{"compound": "tetragonal Fe3Rh4Ge", "space_group": "P4/mmm", "method": "r2SCAN meta-GGA", "C11 [GPa]": 311, "C12 [GPa]": 144, "C13 [GPa]": 196, "C33 [GPa]": 276, "C44 [GPa]": 119, "C66 [GPa]": 118}
{"compound": "monoclinic Y5Sc4Al4", "space_group": "C2/m", "method": "r2SCAN meta-GGA", "ΔE_f [eV per atom]": -0.3}
{"compound": "K2SrNb6F18", "space_group": "R-3", "method": "r2SCAN meta-GGA", "calculated E_g [eV]": 1.6}
{"compound": "trigonal Y6Al2SiS14", "space_group": "P3", "method": "r2SCAN meta-GGA", "average Bader charge of Y [e]": 2.06, "average Bader charge of Al [e]": 2.36, "average Bader charge of Si [e]": 2.72, "average Bader charge of S [e]": -1.41}
{"compound": "hexagonal ScCu3Ga2", "space_group": "P63/mmc", "method": "r2SCAN meta-GGA", "unscreened free-electron (Drude) plasma energy [eV]": 4.92, "unscreened plasma energy (minimum over polarisation directions) [eV]": 2.89, "lowest plasmon energy [eV]": 14.22, "localized surface plasmon resonance quality factor −ε_1/ε_2 at 633 nm": 0.36, "opaque-surface solar absorptance α_sol [%]": 35, "visible transmittance T_vis at a film thickness of 10 nm [%]": 23}
{"compound": "hexagonal ScInS2", "space_group": "P63/mmc", "method": "r2SCAN meta-GGA", "3d-projected electron count per Sc site in the occupied bands": 1.6, "5s-projected electron count per In site in the occupied bands": 1.7, "normalized first moment of the occupied In 5s projected density of states about the VBM [eV]": -3.65, "5p-projected electron count per In site in the occupied bands": 1.0, "3p-projected electron count per S site in the occupied bands": 4.8, "normalized first moment of the occupied S 3p projected density of states about the VBM [eV]": -3.36}
{"compound": "orthorhombic LaMnFeO5", "space_group": "Pbam", "method": "r2SCAN+U", "B/G": 2.33, "speed of longitudinal sound waves [km/s]": 6.96, "transverse speed of sound [km/s]": 3.64, "Debye-averaged speed of sound [km/s]": 4.07, "Debye temperature T_D [K]": 529, "κ_L,min [W/m·K]": 1.5}
{"compound": "orthorhombic BiCrO4", "space_group": "Cmmm", "method": "r2SCAN+U", "net magnetic moment μ [μB per atom]": 0.0}
{"compound": "monoclinic CrP4 (chromium tetraphosphide)", "space_group": "C2/c", "method": "r2SCAN meta-GGA", "plasma energy [eV]": 2.11, "r.m.s. Fermi speed [×10⁵ m/s]": 3.78, "resistivity–mean free path product (ρλ) [×10⁻¹⁶ Ω m²]": 47.2, "min. plasma freq. [eV]": 0.86, "largest intraband plasma frequency [eV]": 2.73, "product of resistivity and electron mean free path along the most favourable axis [×10⁻¹⁶ Ω m²]": 32.0}
{"compound": "Hf2NiSi", "space_group": "P21/m", "method": "r2SCAN meta-GGA", "absorption cross section per unit volume of a small sphere in water from 400 to 700 nm [μm²/μm³]": 19, "absorption cross section per unit volume of a small sphere in water from 700 to 1350 nm [μm²/μm³]": 6.4}
{"compound": "monoclinic Ni3Sb2Se2", "space_group": "C2/m", "method": "r2SCAN meta-GGA", "V/N [Å3/atom]": 18}
{"compound": "trigonal YSc3C2S2", "space_group": "P3m1", "method": "r2SCAN meta-GGA", "linear pressure coefficient of E_g [meV/GPa]": -21.3, "calculated band gap volume deformation potential [eV]": 2.70, "calculated volume deformation potential of the minimum direct band gap [eV]": 2.16, "K [GPa]": 127}
{"compound": "monoclinic Zr4AuZn5", "space_group": "C2/m", "method": "r2SCAN meta-GGA", "bulk modulus K [GPa]": 117}
{"compound": "Ba2CeSnO6", "space_group": "Fm-3m", "method": "r2SCAN meta-GGA", "bandgap (r2SCAN, SOC not included) [eV]": 2.63}
{"compound": "monoclinic KNbOI4", "space_group": "C2", "method": "r2SCAN+rVV10 shifted to the HSE06 gap", "long-wavelength limit of the optical refractive index n_∞": 2.44, "high-frequency dielectric constant": 5.97, "n at 589 nm": 2.94, "optical birefringence (λ → ∞)": 0.487, "birefringence (λ = 589 nm)": 1.185, "lowest photon energy with direct absorption coefficient α_dir ≥ 1 μm⁻¹ [eV]": 1.80}
{"compound": "trigonal GdFePoO6", "space_group": "P-31c", "method": "r2SCAN+U", "calculated direct gap E_g^dir [eV]": 1.70}